ωB97M-V/SMD//B3LYP-D4 gives the oxidative attack of the ClO⁻ ion in water on the Si–Si bond of Si(OH)2-Si at a (100)-type edge of the hydrogen-terminated Si10 cage model of silicon (one-step oxidation, [etchant] = 1 M, 3 extra explicit H2O) (remark: this method missed its lab check) an electronic energy of the reactant complex relative to the separated reactants of -65.6 kJ/mol, an electronic energy of the transition state relative to the separated reactants (2 Si-O bonds form, Si-Si breaks and O-Cl breaks) of -44.7 kJ/mol and an electronic energy of the product complex relative to the separated reactants of -568.2 kJ/mol.